Calculated properties

Calculations on Si at the P position in indium monophosphide (defect charge -1, concentration 1e20 cm⁻³, carrier-phonon scattering not included) with HSE06 (partly with r2SCAN force constants) + T-matrix and Boltzmann transport (remark: the same calculation in r2SCAN missed its lab check on dopants that give free carriers; the defect's scattering is probably a little low; the change in the bonds probably reaches beyond the atoms calculated) yield a lattice thermal conductivity κ_L at room temperature for a boundary mean free path of 20 nm of 4.72 W/mK, a lattice thermal conductivity κ_L at room temperature for a boundary mean free path of 100 nm of 12.6 W/mK and a lattice thermal conductivity κ_L at room temperature for a boundary mean free path of 1000 nm of 31.8 W/mK.
With r2SCAN + T-matrix and Boltzmann transport, we obtain for Sn at the Ga position in gallium monoarsenide (defects of charge +1, ignoring scattering from mobile carriers) (remark: this method missed its lab check on dopants that give free carriers; the defect's scattering is probably a little low) a κ_L at room temperature with 1 × 10¹⁷ defects/cm³ of 42.6 W/mK, a lattice component of the thermal conductivity at room temperature with 1 × 10¹⁸ defects per cm³ of 42.5 W/mK, a phonon thermal conductivity at room temperature and a defect density of 1 × 10¹⁹ cm⁻³ of 41.5 W/mK, a κ_latt(300 K) at a defect concentration of 1×10²⁰ cm⁻³ of 34.7 W/mK and a κ_ph (T = 300 K, n_def = 1 × 10²¹ cm⁻³) of 19.1 W/mK.
With PBEsol (partly with r2SCAN force constants) + T-matrix and Boltzmann transport, we obtain for a substitutional Ga dopant in elemental silicon (defect charge -1, concentration 1e20 cm⁻³, carrier-phonon scattering not included) (remark: the same calculation in r2SCAN missed its lab check on dopants that give free carriers) a lattice thermal conductivity κ_L at room temperature for a boundary mean free path of 20 nm of 12.3 W/mK, a lattice thermal conductivity κ_L at room temperature for a boundary mean free path of 100 nm of 23.8 W/mK and a lattice thermal conductivity κ_L at room temperature for a boundary mean free path of 1000 nm of 40.5 W/mK.
Calculations on La at the In position in bixbyite diindium trioxide in Ia-3 (indium site of C2 point symmetry, uncharged, [defect] = 1 × 10²⁶ m⁻³) with PBEsol (partly with r2SCAN force constants) + T-matrix and Boltzmann transport (remark: the same calculation in r2SCAN missed its lab check) yield a lattice thermal conductivity κ_L at room temperature for a boundary mean free path of 20 nm of 3.36 W/mK, a lattice thermal conductivity κ_L at room temperature for a boundary mean free path of 100 nm of 5.41 W/mK and a lattice thermal conductivity κ_L at room temperature for a boundary mean free path of 1000 nm of 9.00 W/mK.
With r2SCAN + T-matrix and Boltzmann transport, we obtain for vanadium at the C position in 4H-carborundum (4H structure, k-site C replaced by V, charge-neutral, spin state 2S = 3, relaxed to an off-site interstitial-plus-vacancy-type configuration, average over all directions) (remark: this method missed its lab check; leaves out scattering by the defect's spin or reorientation) a κ_L at room temperature with 1 × 10¹⁷ defects/cm³ of 427 W/mK, a lattice component of the thermal conductivity at room temperature with 1 × 10¹⁸ defects per cm³ of 411 W/mK, a phonon thermal conductivity at room temperature and a defect density of 1 × 10¹⁹ cm⁻³ of 324 W/mK and a κ_latt(300 K) at a defect concentration of 1×10²⁰ cm⁻³ of 170 W/mK.
Calculations on H at the P position in gallium monophosphide (1×10²⁰ cm⁻³ neutral defects, hydrogen relaxed off-site into a vacancy–interstitial-like configuration) with PBEsol (partly with r2SCAN force constants) + T-matrix and Boltzmann transport (remark: the same calculation in r2SCAN missed its lab check) yield a lattice thermal conductivity κ_L at room temperature in the mass-only approximation for defect scattering of 83.8 W/mK and a κ_lat at room temperature with the defect modeled as a pure force-constant perturbation of 28.8 W/mK.
Calculations on Cr at the Mg position in magnesium monoxide (net charge: +1, unpaired electrons: 3, free-carrier scattering omitted) with HSE06 (partly with r2SCAN force constants) + T-matrix and Boltzmann transport (remark: the same calculation in r2SCAN missed its lab check on dopants that give free carriers; the defect's scattering is probably a little low; leaves out scattering by the defect's spin or reorientation) yield a κ_L at room temperature with 1 × 10¹⁷ defects/cm³ of 54.9 W/mK, a lattice component of the thermal conductivity at room temperature with 1 × 10¹⁸ defects per cm³ of 54.8 W/mK, a phonon thermal conductivity at room temperature and a defect density of 1 × 10¹⁹ cm⁻³ of 54.3 W/mK, a κ_latt(300 K) at a defect concentration of 1×10²⁰ cm⁻³ of 49.8 W/mK and a κ_ph (T = 300 K, n_def = 1 × 10²¹ cm⁻³) of 33.3 W/mK.
With r2SCAN + T-matrix and Boltzmann transport, we obtain for oxygen vacancies in β-gallium sesquioxide in C2/m (threefold-coordinated O site with two octahedral Ga neighbors, charge state +2, free-carrier scattering neglected, defect concentration 1×10²⁰ cm⁻³, lattice parameters b < c < a) (remark: this method missed its lab check on dopants that give free carriers; the defect's scattering is probably a little low; a lower structure may have been missed; this charge state may not be the stable one) a κ_L along a at room temperature of 10.2 W/mK, a κ_ph (∥ b, T = 300 K) of 15.3 W/mK and a κ_ph (⊥ ab, T = 300 K) of 12.9 W/mK.
Calculations on Cr on B's site in BN in F-43m (charge +1, 2 unpaired electrons, no free-carrier scattering, 1e20 defects/cm³) with PBEsol (partly with r2SCAN force constants) + T-matrix and Boltzmann transport (remark: the same calculation in r2SCAN missed its lab check on dopants that give free carriers; the defect's scattering is probably a little low; leaves out scattering by the defect's spin or reorientation; from a small supercell, whose images affect the defect strongly) yield a lattice thermal conductivity κ_L at room temperature for a boundary mean free path of 20 nm of 58.1 W/mK, a lattice thermal conductivity κ_L at room temperature for a boundary mean free path of 100 nm of 141 W/mK and a lattice thermal conductivity κ_L at room temperature for a boundary mean free path of 1000 nm of 241 W/mK.
Calculations on C at the Hf position in baddeleyite-type hafnium(IV) oxide (charge -4, C relaxed off the site, like an interstitial beside a vacancy, no free-carrier scattering, 1e20 defects/cm³, axes a < b < c) with r2SCAN + T-matrix and Boltzmann transport (remark: this method missed its lab check on dopants that give free carriers; the defect's scattering is probably a little low; the host's anharmonic force constants fit less well than usual) yield a κ_L along a at room temperature of 8.64 W/mK, a κ_ph (∥ b, T = 300 K) of 9.23 W/mK and a κ_ph (⊥ ab, T = 300 K) of 7.55 W/mK.
With HSE06 (partly with r2SCAN force constants) + T-matrix and Boltzmann transport, we obtain for Ag at the Al position in aluminium nitride (q = -2, without phonon-carrier scattering, orientational average) (remark: the same calculation in r2SCAN missed its lab check on dopants that give free carriers; the defect's scattering is probably a little low; from a small supercell, whose images affect the defect strongly) a κ_L at room temperature with 1 × 10¹⁷ defects/cm³ of 338 W/mK, a lattice component of the thermal conductivity at room temperature with 1 × 10¹⁸ defects per cm³ of 322 W/mK, a phonon thermal conductivity at room temperature and a defect density of 1 × 10¹⁹ cm⁻³ of 260 W/mK, a κ_latt(300 K) at a defect concentration of 1×10²⁰ cm⁻³ of 118 W/mK and a κ_ph (T = 300 K, n_def = 1 × 10²¹ cm⁻³) of 32.2 W/mK.
With HSE06 (partly with r2SCAN force constants) + T-matrix and Boltzmann transport, we obtain for Ni at the Ga position in gallium mononitride (neutral charge state, spin moment 3 μ_B, defect density 1×10²⁰ cm⁻³, orientationally averaged) (remark: the same calculation in r2SCAN missed its lab check; leaves out scattering by the defect's spin or reorientation) a lattice thermal conductivity κ_L at room temperature in the mass-only approximation for defect scattering of 227 W/mK and a κ_lat at room temperature with the defect modeled as a pure force-constant perturbation of 219 W/mK.
With r2SCAN + T-matrix and Boltzmann transport, we obtain for Sn on Zn's site in ZnInGaO4 in R3m (ordered model, charge +2, no free-carrier scattering, 1e20 defects/cm³, averaged over directions) (remark: this method missed its lab check on dopants that give free carriers; the real, disordered material conducts heat much less well) a lattice thermal conductivity κ_L at room temperature in the mass-only approximation for defect scattering of 22.4 W/mK.
Calculations on a substitutional Pt dopant in diamond (carbon) (charge state +1, 1 unpaired electron, free-carrier scattering neglected) with r2SCAN + T-matrix and Boltzmann transport (remark: this method missed its lab check on dopants that give free carriers; leaves out scattering by the defect's spin or reorientation; rough, as it's largely extrapolated to long waves; rough, as its electronic state depends on the k-points; the force constants are rough) yield a κ_ph (T = 300 K, n_def = 1 × 10²¹ cm⁻³) of 65.6 W/mK.
Calculations on Mo at the Zn position in zinc monoxide (defect charge +4, conc. 1E20 cm-3, w/o free-carrier scattering, directional avg.) with r2SCAN + T-matrix and Boltzmann transport (remark: this method missed its lab check on dopants that give free carriers; the change in the bonds probably reaches beyond the atoms calculated; rough, as a distortion around the defect is nearly unstable) yield a lattice thermal conductivity κ_L at room temperature in the mass-only approximation for defect scattering of 44.9 W/mK.
With HSE06 (partly with r2SCAN force constants) + T-matrix and Boltzmann transport, we obtain for Ge on Si's site in β-Si3N4 in P63/m (neutral, averaged over directions) (remark: the same calculation in r2SCAN missed its lab check; this method makes the pure crystal's conductivity far too high) a κ_L at room temperature with 1 × 10¹⁷ defects/cm³ of 204 W/mK, a lattice component of the thermal conductivity at room temperature with 1 × 10¹⁸ defects per cm³ of 201 W/mK, a phonon thermal conductivity at room temperature and a defect density of 1 × 10¹⁹ cm⁻³ of 179 W/mK, a κ_latt(300 K) at a defect concentration of 1×10²⁰ cm⁻³ of 108 W/mK and a κ_ph (T = 300 K, n_def = 1 × 10²¹ cm⁻³) of 44.2 W/mK.